CuZr$_{3}$Hf$_{3}$Sb$_{2}$ (P$\bar{6}$2m, #189) by DFT-r2SCAN -> lightness (L*) 76, color coordinate a* -5, CIELAB b* 4, chroma (C*$_{ab}$) 6